wurtzite ZnO (No. 186), defect pair of Ga substituting for Zn and Ag substituting for Zn, charge +1, spin 1/2, about C1 symmetry, nucleus: Ga with 4 O at 1.83 to 1.87 Å, part of the defect, 3.53 Å from the atom with the most spin by HSE06 (remark: the isotropic part lacks core polarization) → gallium-69 contact hyperfine constant -0.90 MHz, ⁶⁹Ga anisotropic hyperfine parameter b (A∥ = a + 2b) 0.28 MHz
β-Ga$_2$O$_3$, defect pair of Zn substituting for Ga and Hf substituting for Ga, charge +1, spin 1/2, on the Ga site with 4 O at a mean 1.84 Å and the Ga site with 6 O at a mean 2.00 Å, about C1 symmetry, nucleus: Ga with 4 O at 1.83 to 1.88 Å, 3.26 Å from the atom with the most spin by r2SCAN on HSE06 geometries (remark: the isotropic part lacks core polarization; in a test radical the isotropic part was over 25% off the all-electron value) → gallium-69 contact hyperfine constant -36.0 MHz, ⁶⁹Ga anisotropic hyperfine parameter b (A∥ = a + 2b) 0.70 MHz
wurtzite GaN, defect pair of the N self-interstitial and Fe substituting for Ga, charge 0, spin 2, about Cs symmetry, nucleus: Ga with 4 N at 1.94 to 1.96 Å, 3.16 Å from the atom with the most spin, mean of 2 alike by r2SCAN on HSE06 geometries (remark: the isotropic part lacks core polarization; in a test radical the isotropic part was over 25% off the all-electron value) → gallium-69 contact hyperfine constant 10.2 MHz, ⁶⁹Ga anisotropic hyperfine parameter b (A∥ = a + 2b) 1.02 MHz
zinc-blende GaP, Ru substituting for Ga, charge -1, spin 1, about C3v symmetry, nucleus: Ga with 4 P at 2.34 to 2.37 Å, 3.85 Å from the atom with the most spin, mean of 6 alike by DD-PBE0 on HSE06 geometries (remark: the ground state is unsure; the isotropic part lacks core polarization) → gallium-69 contact hyperfine constant 71.2 MHz, ⁶⁹Ga anisotropic hyperfine parameter b (A∥ = a + 2b) 2.57 MHz